a shorted capacitor of tetragonal (P4mm) BaTiO3 (001) between RuO2-ended SrRuO3(001) electrodes (17 cation planes thick, ending in BaO, at -2% biaxial strain, cubic perovskite SrRuO3 strained to fit the film, abrupt single-domain model, at the interface that the polarization points away from) was studied in r²SCAN+rVV10 (remark: not checked against measurements), where its N_contacts/A for Ba(film)–Ru(electrode) equals 26.5 per nm², its minimum distance between Ba in the film and Ru in the electrode equals 3.44 angstrom, its average Ba(film)–Ru(electrode) bond length equals 3.44 angstrom, its N_contacts/A for Ba(film)–Sr(electrode) equals 6.6 per nm², its minimum distance between Ba in the film and Sr in the electrode equals 4.09 angstrom and its average Ba(film)–Sr(electrode) bond length equals 4.09 angstrom.
Within LAK + Boltzmann transport with a constant mean free path, La5Pb3P in P63/mcm (structure optimized with r2SCAN) (remark: not checked against measurements; its Fermi surface is small, so slight doping could change this greatly) is found to have an orbital magnetoresistance with the field perpendicular to the current (three-axis average, field × mean free path = 100 T nm) of 8.1 %, an orbital magnetoresistance with the field perpendicular to the current (three-axis average, field × mean free path = 1000 T nm) of 230 %, a three-axis-averaged longitudinal orbital magnetoresistance at Bλ = 100 T·nm of 2.6 % and a three-axis-averaged longitudinal orbital magnetoresistance at Bλ = 1000 T·nm of 22 %.
Within r²SCAN-D4//ωB97X-D3(BJ), the dissociation of an isolated GeO(OH) molecule into Ge(OH) and O⁻ upon capture of a free electron (remark: not checked against measurements) is found to have a thermochemical threshold Eth(0 K) of 2.85 eV.
A freestanding 1.12 nm thick membrane with (10-10) surface orientation, made of MoP in P-6m2 (P-terminated upper face, dissimilar lower face, 8 atomic layers, I ∥ [1-210] at 300 K) was studied in PBEsol + non-self-consistent spin-orbit coupling on rescaled r²SCAN geometries (remark: not checked against measurements), where its G_ball/W equals 8.03 G₀/nm, its ballistic conductance per unit cross-sectional area equals 0.559 ×10¹⁵ S/m², its per-area ballistic conductance ratio (G/A)/(G/A)_bulk equals 0.890 and its electrical conductivity normalized to the bulk value for the same constant relaxation time equals 0.509.
single Al atom on free-standing graphene with a C monovacancy (adatom at its adsorption site, supercell with 71 sheet atoms) was studied in r²SCAN+rVV10, where its vacuum level on the atom's side minus Fermi level equals 4.53 eV.
the aqueous half-reaction [MoO(OH)(H2O)4]²⁺ + e⁻ ⇌ [Mo(OH)3(H2O)3]⁺ was studied in PBE0-D3(BJ)/SMD//B3LYP-D4 with no outer waters and a literature proton hydration energy (remark: the same calculation in ωB97M-V/SMD missed its lab check; the method's mean absolute error on like measurements is 0.38 V), where its standard electrode potential relative to the standard hydrogen electrode (SHE) equals 0.22 V.
Within r²SCAN ΔSCF, the hydrogen–zirconium complex (H_i–Zr_Si) in low quartz (SiO2) (charge +1, atom: Si with 4 O at 1.58 to 1.70 Å, 2.3 Å from the defect) (remark: such values missed their lab check; the frozen core may make Si's shifts 10 to 20% too large) is found to have a Si 2p core-level shift (CLS) referenced to the ideal bulk crystal of 1.39 eV, an initial-state term of ΔEB(Si 2p) (defective minus perfect crystal) of 1.42 eV and a ΔEB(Si 2p) due to final-state effects (vs. the pristine host) of -0.03 eV.
Within transition-state theory on optB88-vdW//r²SCAN+rVV10, the reaction BuSH → C4H9S* + H* (BuSH = butanethiol) on clean (110) facet of Mo (A = 1.12 nm², P = 10 Pa) (remark: r2SCAN+rVV10 missed its lab check on sticking probabilities; with estimated vibrations) is found to have an Arrhenius activation energy of the reaction from the adsorbed state at 250 °C of 0.15 eV, a log10 of the rate constant from the adsorbed state in s⁻¹ at 250 °C of 10.9, a base-10 logarithm of the reverse rate coefficient in s⁻¹ at 250 °C of -4.7 and a log10 of the reaction probability at 250 °C of 0.0.
Within RPBE on rescaled rev-vdW-DF2 geometries, Mo in place of one Ni atom 4.2 Å below the Al/Ni-terminated NiAl(110) surface (remark: the same calculation in rev-vdW-DF2 missed its lab check on pure metals) is found to have a substitution energy of Mo for Ni relative to solid Mo and ferromagnetic bulk Ni of 1.63 eV.
the aqueous cleavage of the Si-C bond of Si(OH)3-CH2SiH3 (a cluster model of SiC or SiCO) by acid hydrolysis with H3O⁺ (1 further explicit water, etchant at 1 mol/L, dissociative path) was studied in ωB97M-V/SMD//B3LYP-D4 (remark: this method missed its lab check; with so few waters the separated reactants lie too high, so the etchant seems too reactive), where its electronic energy of the pre-reaction complex with respect to the separated reactants equals -36.2 kJ mol⁻¹, its electronic energy of the first transition state relative to the separated reactants (H transfer) equals 100.4 kJ/mol, its electronic energy of the first intermediate relative to the separated reactants (with the bond whole) equals 69.2 kJ/mol, its electronic energy of the second intermediate relative to the separated reactants (with the bond broken and nothing in its place) equals 48.3 kJ/mol and its electronic energy of the post-reaction complex with respect to the separated reactants equals -85.6 kJ mol⁻¹.
The vacancy–aluminum complex (Vac_O–Al_Ti) in rutile TiO2 (charge 0, spin 1/2, about C1 symmetry, nucleus: O with 2 Ti at 1.81 to 2.08 Å and 1 Al at 1.86 Å, 2.08 Å from the atom with the most spin) was studied in HSE, where its p-projected spin magnetization within the atom's PAW sphere equals -0.004 electrons.
Within rev-vdW-DF2, the band of the O-H stretch of hydrogen-bonded OH bonded to Al (one mode per cell) on AlN(0001), with OH on three in four of the top Al atoms and H2O on the rest (1.0 nm² cell) (remark: the slab has an unscreened polarization field) is found to have a bond length averaged over the stretching bonds of 0.981 angstrom.
Within rev-vdW-DF2, H2_ads + Cl_ads -> HCl_ads + H_ads on CoSi2(110) (mixed Co/Si-terminated) is found to have a stretched H–H distance of the dissociating bond in the transition state of 0.97 angstrom, a d(H–Cl) at the transition state for the incipient bond of 1.62 angstrom, a magnitude of the imaginary vibrational wavenumber at the saddle point, slab kept rigid of 512 cm^-1, a Bader charge on the adsorbate in the transition state (net) of -0.57 e and a zero-point vibrational energy correction to the forward reaction barrier of -0.08 eV.
the aqueous cleavage of the Si-H bond of SiH(SiH3)2-H (a cluster model of silicon) by water (no further explicit waters, etchant at 1 mol/L, direct path with no adduct) was studied in LC-ωPBE-D3(BJ)/SMD//B3LYP-D4 (remark: this method missed its lab check), where its Gibbs free energy barrier at 25 °C (largest rise from the reactants or any preceding minimum) equals 184.0 kJ mol⁻¹ and its log10 of the pseudo-first-order Eyring rate constant per bond in s⁻¹ at 25 °C in pure water equals -19.4.
Within HSE06-D3(BJ)//r²SCAN+rVV10, the reaction Cl* + H* → HCl(g) (recombinative desorption) at two neighbouring top atoms (Ge-Cl and Ge-H) on H-covered Ge(111) surface, apart from the reacting sites (lateral cell area of 1.25 nm²) (remark: not checked against measurements) is found to have a net reaction energy to the desorbed, separated products of 2.42 eV.
Within r²SCAN, an In atom (bonded to 6 O; 3.81 Å from the defect) at an O vacancy holding one H (charge +1; as H on metal; the missing O was bonded to 3 In and 1 Zn; nearest metals In at 2.0 Å, In at 2.3 Å, In at 2.5 Å, Zn at 2.6 Å and Zn at 2.6 Å) in amorphous In-Zn oxide (In:Zn = 1:1) (remark: not checked against measurements; a learned potential made the glass; without the cell's charged background, about 0.2 eV higher per unit of positive charge; with the core hole its sign may differ) is found to have an In 1s binding energy shift in the initial-state approximation, relative to the In mean in the pristine film of -0.64 eV and a defect-induced initial-state shift in the In 1s binding energy of the same atom of -0.01 eV.